DFT results

| Formula | Symmetry | Method | Remark | Hole effective mass m<sub>h</sub>* harmonically averaged over directions [m0] |
|---|---|---|---|---|
| BeLi<sub>2</sub>SiTe<sub>4</sub> | I-4, #82 | DFT (LDA) | - | 0.351 |
| PbYAgS<sub>2</sub>Se | Cmcm, #63 | DFT-PBEsol | doubtful | 0.531 |